Simulation summary

monoclinic Cs2ThI4Br2 in C2/m was studied in r2SCAN+rVV10, where its hole mass (along b) equals 0.92 m_e, its hole mass (at 27° from c) equals 6.8 m_e and its hole mass (at 5° from [101]) equals 26 m_e.